Computed values

MoNiSi, (110) slab, with a thickness of about 10 Å, orientation given in the ordered crystal's own axes by PBE -> work function 4.76 eV
GePb2 (No. 119), (100) face, 9.3 Å thick layer by PW91 -> work function 3.75 eV